Ba4Te3S (P2/c) by r2SCAN+rVV10 -> single-crystal elastic constant C44 28.5 GPa, single-crystal elastic constant C55 28.9 GPa, single-crystal elastic constant C66 21.0 GPa, single-crystal elastic constant C15 -11.2 GPa, single-crystal elastic constant C25 10.9 GPa, single-crystal elastic constant C35 0.0 GPa
β-NaAlO2 by r2SCAN -> single-crystal elastic constant C44 64.8 GPa, single-crystal elastic constant C55 33.7 GPa, single-crystal elastic constant C66 64.6 GPa
Ta4AlC3 (P63/mmc, No. 194) by r2SCAN -> single-crystal elastic constant C11 486 GPa, single-crystal elastic constant C12 136 GPa, single-crystal elastic constant C13 143 GPa, single-crystal elastic constant C33 444 GPa, single-crystal elastic constant C44 144 GPa
SrSiS3 (C2/m, No. 12) by r2SCAN -> single-crystal elastic constant C11 49.3 GPa, single-crystal elastic constant C12 22.6 GPa, single-crystal elastic constant C13 29.9 GPa, single-crystal elastic constant C22 93.1 GPa, single-crystal elastic constant C23 28.7 GPa, single-crystal elastic constant C33 55.3 GPa